At the r²SCAN level, LaIrGa<sub>3</sub> in #42 shows a density of states N(E) averaged over approximately E<sub>F</sub> ± 0.4 eV of 0.531 states/eV per atom. According to rSCAN, TaMo2C2 in P4/mbm has a density of states N(E) averaged over approximately E<sub>F</sub> ± 0.4 eV of 0.556 states/eV per atom. According to GGA-PBEsol, sulfur on the selenium site (S<sub>Se</sub>) in In<sub>3</sub>Se in #166 (1/7 substitution) has a density of states N(E) averaged over approximately E<sub>F</sub> ± 0.4 eV of 0.395 states/eV per atom. According to r2SCAN+rVV10, Cr substituting for V in V2MoSi in P42/mmc (1 in 16) (remark: doubtful: the average over energy may be far from the value at the Fermi level itself, and can even change the other way) has a density of states N(E) averaged over approximately E<sub>F</sub> ± 0.4 eV of 0.638 states/eV per atom.